the gas-phase dissociative ionization e⁻ + Co(OAc)2 → Co(OAc)⁺ + OAc + 2 e⁻ was studied in r2SCAN-D4//ωB97X-D3(BJ) (remark: not checked against measurements), where its thermodynamic threshold energy at 0 K equals 11.82 eV.
Within rev-vdW-DF2, CNH2(ads) → CNH(ads) + H(ads) on Ni-terminated δ-Ni2Si(100) (axes b < a < c) (remark: this method missed its lab check) is found to have an energy barrier for the surface reaction from the adsorbed initial state of 1.09 eV.
A Zn atom (neighbours O at 1.94, 1.96, 2.11 and 2.18 Å; H at 1.78 Å; nearest metal Ga at 3.00 Å; 1.77 Å from the defect) at an O vacancy holding one H (charge +1; as H on metal; the missing O was bonded to 2 In, 1 Ga and 1 Zn; nearest metals Zn at 1.8 Å, In at 2.0 Å, In at 2.1 Å, Ga at 2.8 Å and Ga at 3.5 Å) in In-Ga-Zn oxide (amorphous, 3:1:2 metal atomic ratio) was studied in HSE06 on r2SCAN geometries (remark: such values missed their lab check; a learned potential made the glass), where its ⁶⁷Zn quadrupole coupling constant (C_Q) equals -19.5 MHz and its quadrupolar asymmetry parameter ηQ equals 0.53.
The reaction Hf* + 4 Cl* + CO(g) → Hf vacancy + HfCl4(CO)(g) at a top Hf atom (originally bonded to 4 O and 3 Cl) on chlorinated monoclinic HfO2(-111), with 9.2 Cl per nm² (1.31 nm² cell) was studied in ωB97M-V//r2SCAN+rVV10 (remark: not checked against measurements; includes the strain of a crowded layer; may include a rearrangement of the surface), where its total reaction energy per atom removed equals 1.53 eV.
Within LAK on r2SCAN geometries, a Zn atom (bonded to 4 O at 1.89 to 2.08 Å) in amorphous In-Ga-Zn oxide (In:Ga:Zn = 4:2:3) (defect-free, quenched sample 2) (remark: such values missed their lab check; a learned potential made the glass) is found to have a ⁶⁷Zn quadrupole coupling constant (C_Q) of -32.9 MHz.
A N-on-O substitution next to a Si-on-Ga substitution (NO–SiGa) in InGaZnO4 in P2/m (Ga and Zn ordered in rows, charge 0, C1 symmetry, local vibrational mode: the 3rd highest of 4, mainly a stretch of O-Si) was studied in PBEsol at r2SCAN's lattice (remark: its lab check passed, but had no case like this), where its harmonic frequency equals 762 cm^-1.
Within scalar-relativistic r2SCAN, a free pair of neutral iodine and gold atoms (pair potential normalized to the Coulomb repulsion of the bare nuclei, lowest electronic state obtained) (remark: not checked against measurements) is found to have a ratio of the interatomic potential to the unscreened nuclear Coulomb repulsion at 1.5 Å of 0.000887, a ratio of the interatomic potential to the unscreened nuclear Coulomb repulsion at 1.6 Å of 0.000581, a ratio of the interatomic potential to the unscreened nuclear Coulomb repulsion at 1.8 Å of 0.000207, a ratio of the interatomic potential to the unscreened nuclear Coulomb repulsion at 2 Å of 1.82e-05, a ratio of the interatomic potential to the unscreened nuclear Coulomb repulsion at 2.2 Å of -7.09e-05 and a ratio of the interatomic potential to the unscreened nuclear Coulomb repulsion at 2.4 Å of -0.000106.
antiparallel (AP) bilayer HfSe2 at 50% of the sliding displacement from AbC/AcB to AbC/BaC (sites labeled bottom to top, uppercase for anions and lowercase for cations) was studied in LDA (remark: not checked against measurements), where its energy measured from that of the AbC AcB stacking sequence equals 12.25 meV per unit cell and its interlayer distance between facing atomic planes equals 3.065 Å.
The model's 12 Hf atoms bonded to six O in the amorphous HfO2 in a stack of amorphous In2O3 capped with amorphous HfO2 was studied in PBEsol on HSE06 geometries (remark: atoms' shifts narrowly missed their lab check; one small model of the interface; the frozen core made Hf's shifts 21% too large in test molecules), where its mean initial-state Hf 4f core-level shift (CLS), referenced to the average BE inside the a-HfO2 equals -0.16 eV, its initial-state Hf 4f XPS shift (minimum, referenced to the average peak position inside the amorphous HfO2 film) equals -0.62 eV and its highest Hf 4f core-level BE shift excluding final-state effects, referenced to the mean line inside the amorphous HfO2 equals 0.14 eV.
Within ωB97M-V//r2SCAN+rVV10, the etch step (*Si)2(*SiH)SiH + F2(g) → (*Si)2(*SiH)SiF + HF(g) (F2 replacing H) on Si(100)-(2×1), with one H on each dimer atom (1.18 nm² cell) (remark: not checked against measurements) is found to have an overall reaction energy, separated reactants to separated products of -6.72 eV, a reaction energy before product desorption, relative to the separated reactants of -7.10 eV and a reaction energy of the product desorption step of 0.38 eV.
One N2 molecule in amorphous SiBCN with 8 at.% H (Si28B24N54C8H10 model) (guest stationary in the most stable position of one cell, its centre 2.71 Å from the nearest atom of the empty glass, nearest guest–host pair N–H at 2.45 Å) was studied in r2SCAN+rVV10 (remark: the glass is a bond-switching model; for the intact gas, which may also react with the glass), where its highest harmonic frequency of the guest (host atoms fixed) equals 2460 cm^-1, its 2nd highest guest harmonic frequency in the frozen-host approximation equals 190 cm^-1, its harmonic wavenumber ν̃ of the 3rd highest guest mode in a rigid glass matrix equals 170 cm^-1, its harmonic vibrational frequency of the guest's 4th highest mode with the glass atoms frozen equals 120 cm^-1, its harmonic vibrational frequency of the guest's 5th highest mode with the glass atoms frozen equals 90 cm^-1 and its harmonic vibrational frequency of the guest's 6th highest mode with the glass atoms frozen equals 60 cm^-1.
Within rev-vdW-DF2, an adlayer of NH2 on Ru(10-15) (1.35 nm² cell) (remark: a forced packing, past saturation) is found to have an adsorbate formation energy averaged over the layer, 16.2 nm⁻², with chemical potentials set by NH3(g) and H2(g) of 0.09 eV.
Within PBE0-D3(BJ)//ωB97X-D3(BJ), gaseous InMe(OMe) (name: methoxo(methyl)indium) (remark: not checked against measurements) is found to have an IE_v of 7.51 eV, an adiabatic ionization energy (AIE) of 6.59 eV, a vertical EA of 1.26 eV, an adiabatic EA of 1.63 eV and a vertical detachment energy of the anion of 1.92 eV.
Within a collision-limit estimate on ωB97M-V//PBE0-D3(BJ), the gas-phase reaction ScCp2(OH) → ScCp2 + OH (remark: not checked against measurements) is found to have an upper bound on log10(k∞/s⁻¹) at 200 °C of -35.1, an upper bound on log10(k∞/s⁻¹) at 300 °C of -25.9 and an upper bound on log10(k∞/s⁻¹) at 400 °C of -19.5.
Within r2SCAN+rVV10//rev-vdW-DF2, the reaction cyclo[CH(SiH3)CHCHCHCH]* → (Cp)* + SiH3* on Sc/Si-terminated ScSi(010) (axes c < a < b) (remark: the same calculation in rev-vdW-DF2 missed its lab check; the program warned about an electronic state) is found to have an energy barrier for the surface reaction from the adsorbed initial state of 0.44 eV.
A C-on-O substitution next to a C-on-O substitution (CO–CO) in alpha-Al2O3 in R-3c (charge -2, C1 symmetry, local vibrational mode: the 2nd highest of 2 found about its light atoms, shared by the defect's C and C) was studied in r2SCAN, where its mode kinetic energy fraction on the defect C with the shorter nearest-neighbor C–Al distance equals 0.52, its fraction of the mode's kinetic energy on the defect C atom that is farther from its nearest Al equals 0.20, its fraction of the mode's kinetic energy on a nearby O atom equals 0.10, its fraction of the mode's kinetic energy on one Al atom 1.89 Å from the defect C atom equals 0.05 and its tilt of the oscillation direction away from the c-axis for the defect's carbon with the smaller separation from its nearest aluminum equals 53 °.
The reaction O-H* + RuCp2 → O-Ru(C5H5)* + CpH (RuCp2 = bis(cyclopentadienyl)ruthenium) at a full inhibitor layer of acetic acid (bound by AcOH + OH* → C2H3O2* + H2O; 0.7 per nm²) on methylated amorphous SiO2 (a model of SiOCH), with 2.8 Si-CH3 and 1.4 OH per nm² (1.45 nm² cell, gas at 10 Pa) was studied in transition-state theory on HSE06-D3(BJ)//r2SCAN+rVV10 (remark: not checked against measurements; one patch of a glass that a learned potential made; the slab may have a lower form; with estimated vibrations), where its log10 of the net rate per site in s⁻¹ at 150 °C, for this reaction in the absence of competing ones equals -25.9, its log10 of the net rate per site in s⁻¹ at 250 °C, for this reaction in the absence of competing ones equals -20.3 and its log10 of the net rate per site in s⁻¹ at 350 °C, for this reaction in the absence of competing ones equals -16.9.
Within transition-state theory with Eckart tunneling on ωB97M-V//ωB97X-D3(BJ), the gas-phase formation of RhH(CO)2 and AlH2(CH2CHCH2) from Rh(CH2CHCH2)(CO)2 and AlH3 via ligand exchange (remark: not checked against measurements; in ωB97M-V at 300 °C it's limited by the products' separation, so only an upper bound; overstated, as the saddle lies below the reactants) is found to have a log₁₀ reaction probability per collision (100 °C, high-pressure limit) of -9.8, a log₁₀ reaction probability per collision (200 °C, high-pressure limit) of -7.2, a log₁₀ reaction probability per collision (300 °C, high-pressure limit) of -5.5 and a log₁₀ reaction probability per collision (400 °C, high-pressure limit) of -4.3.
the gas-phase formation of TiHCl3 and BH2CH3 from Ti(CH3)Cl3 and BH3 via ligand exchange was studied in CCSD(T)//ωB97X-D3(BJ) (remark: not checked against measurements; the saddle lies below the separated products; part of the path wasn't followed, so the barrier may be higher; its basis overbinds saddles with such heavy atoms, so the barrier is probably too low), where its singlet TS enthalpy at 298 K with respect to the isolated reactants equals 6.2 kJ mol⁻¹.
Within HISS, a Mg-on-Si substitution next to a N vacancy (MgSi–VN) in beta-Si3N4 in P63/m (nitrogen site having 3 silicon neighbours, mean distance 1.74 Å, excess of spin-up over spin-down worth 1 μB at charge -2 and 0 μB at charge -3) (remark: the pair isn't bound at some charges; such values missed their lab check) is found to have a 0 K emission peak width (FWHM) for capture of a VBM hole by the -3 charge state of 0.58 eV.
Within r2SCAN+rVV10, the band of the Al-N stretch of NH2 bonded to Al (mixed with the motion of the slab's own bonds; the higher in wavenumber of 2 such; one mode per cell) on AlN(0001) with NH3 on one quarter of the topmost Al atoms and NH2 on all the others (1.0 nm² surface cell) (remark: the slab has an unscreened polarization field; less sure, as it couples to atoms that were held) is found to have a harmonic vibrational frequency of 738 cm^-1 and a harmonic frequency with H replaced by D of 722 cm^-1.
Within PBE0-D3(BJ), the gas-phase reaction RhCl(PF3)2 → RhCl(PF3) + PF3 (remark: not checked against measurements; spin-orbit coupling is treated only roughly; a ground state's spin is unsure) is found to have a heat of reaction, ΔH, at 298 K of 198.8 kJ mol⁻¹ and a ΔS_reaction (T = 298 K, P = 1 bar) of 187 J/(mol K).
Within harmonic transition-state theory on optB88-vdW//rev-vdW-DF2, Al(CH2CHCH2)Cl(a) → Al(CH2CHCH2)(a) + Cl(a) on IrAl(110)-Al/Ir (remark: the same calculation in rev-vdW-DF2 missed its lab check on barriers) is found to have a log10(kf/s⁻¹) at 200 °C of 4.2, a log10(kf/s⁻¹) at 300 °C of 5.7, a log10(kf/s⁻¹) at 400 °C of 6.9 and a lg(k_rev/s⁻¹) at 300 °C, site-normalised, unit coverages of 13.1.
Within HSE06, a Zr-on-Cd substitution (ZrCd) in cadmoselite (CdSe) (remark: a further charge may be stable) is found to have a highest stable charge state of 2 e and a lowest stable charge state of 0.00 e.
atomic H adsorbed on Rh(111) precovered with 23.8 B per nm² (1.01 nm² cell) was studied in rev-vdW-DF2 (remark: this method missed its lab check on clean surfaces; the surface itself rearranges; the layer rearranges into a lower form than its reference; the layer has a lower arrangement that the search missed), where its reaction energy of formation from gaseous H2 equals -0.71 eV and its adsorption energy difference from the bare surface (positive if weaker) equals -0.19 eV.
the bond scission of adsorbed (CH3)3CNH that gives (CH3)3CN* and H* on molybdenum (111) was studied in RPBE//rev-vdW-DF2, where its energy barrier for the surface reaction from the adsorbed initial state equals 1.06 eV.
Within ωB97M-V//r2SCAN+rVV10 with a CCSD(T) cluster correction, the reaction NH3(g) → NH2* + H* (dissociative adsorption) at the two atoms of one dimer (bare Ge and bare Ge) on otherwise H-saturated Si(001)(2×1) (2.36 nm² supercell) (remark: not checked against measurements) is found to have an adsorption energy before reaction (negative if bound) of -1.14 eV and a ΔE_rxn from the separated reactants to the product of -1.28 eV.
the product complex of the gas-phase silylation MoH2Cp2 + SiH4 → MoH2(SiH3)Cp + CpH (spin multiplicity 1) was studied in ωB97X-D3(BJ), where its H–C distance (bond formed in the reaction) equals 1.10 Å and its MBO of the H–C bond that forms in the reaction equals 0.94.
Cl migration by the vacancy mechanism in HfSiO4 in I41/amd (path: the lowest for long-range travel, on O's site, paired with a vacancy of O, charge +3) was studied in PBEsol (remark: a rival form or path lies close; not checked against measurements), where its lowest eigenvalue of the saddle-point elastic dipole tensor relative to the orientation-averaged ground state (positive for lattice expansion) equals -10.4 eV, its ΔP2 (ΔP1 ≤ ΔP2 ≤ ΔP3), principal values of the saddle-point elastic dipole minus the orientation-averaged ground-state dipole, positive = expansive equals 7.2 eV and its largest eigenvalue of ΔPij = Pij(saddle) − ⟨Pij(ground state)⟩ averaged over orientations (positive for lattice expansion) equals 15.5 eV.
A Ga atom (neighbours O at 1.84, 1.85 and 1.90 Å; H at 1.53 Å; nearest metal Ga at 2.83 Å; 1.53 Å from the defect) at an O vacancy holding one H (charge -1; as H on metal; the missing O was bonded to 3 Ga; nearest metals Ga at 1.6 Å, Ga at 1.8 Å, Ga at 2.1 Å, Ga at 3.4 Å and Ga at 3.6 Å) in In-Ga-Zn oxide (amorphous, 1:3:2 metal atomic ratio) was studied in LAK ΔSCF on r2SCAN geometries (remark: not checked against measurements; a learned potential made the glass; metals trap two of the electrons, and in HSE06 such forms are almost never as stable as charge +1; without the cell's charged background, about 0.2 eV higher per unit of positive charge), where its EB(Ga 2p) − ⟨EB(Ga 2p, defect-free film)⟩ equals -0.50 eV.
Within rev-vdW-DF2, the elementary step C2H2* → CHC* + H* on NiAl(110) (Al/Ni termination, I precoverage 3.2 nm⁻²) (supercell area of 0.94 nm²) (remark: this method missed its lab check on clean surfaces' barriers; the barrier may be too high, as the path starts above the reactants' lowest state; any barrier to entering the layer is left out) is found to have an Ea,app (from the gas-phase reactant) of -0.74 eV.
P adlayer on the Pt(111) surface (supercell area of 1.29 nm²) was studied in rev-vdW-DF2 (remark: the surface itself rearranges; may be far too high, as forms that rebuild the surface were set aside), where its adsorbate formation energy averaged over the layer, 14.8 nm⁻², with chemical potentials set by PH3(g) and H2(g) equals -0.88 eV.